stibnite Sb2S3 (Pnma), Na on Sb's site, on the 4c site with 6 S neighbours at a mean 2.84 Å by DD-RSH-CAM -> nearest-neighbour Na–S distance, charge state +2 2.69 Å, Na displacement from the ideal lattice site, charge state +2 1.69 Å, nearest-neighbour Na–S distance, charge state 0 2.79 Å, Na displacement from the ideal lattice site, charge state 0 0.69 Å, nearest-neighbour Na–S distance, charge state -2 2.80 Å, Na displacement from the ideal lattice site, charge state -2 0.27 Å